First-principles data

Crystal, Symmetry, Method, Remark, Result
SnTe2, Pa-3, PET-OMat-S (machine-learned potential), -, volume 37.1 Å³ per atom
triclinic C4H5AsO4S, "P-1, No. 2", r2SCAN+rVV10, -, bulk modulus B 11 GPa
trigonal RuCo2NiAl2, "P3m1, No. 156", LDA, doubtful, E_form -0.35 eV atom⁻¹
SrRhPdO6, P312, N12, -, electronic density of states near the Fermi level (within about 0.2 eV) 0.309 states/eV per atom; spin polarization around the Fermi energy -8.90 %; max. atomic spin moment ms 1.080 Bohr magnetons